SiO2(101) (α-cristobalite, 4.9 single silanols/nm²), reaction O-InMe2* + H → O-InMe* + CH4 (ligand's removal by a hydrogen atom; following O-H* + InMe3 → O-InMe2* + CH4; the grafted In is bonded to one O and one OH of the surface), slab area 1.63 nm² per cell by r²SCAN+rVV10 (remark: not checked against measurements; an electron probably moves, or a bond changes, on adsorption; the surface has already gained unpaired spins) → adsorption energy before reaction (negative if bound) -0.44 eV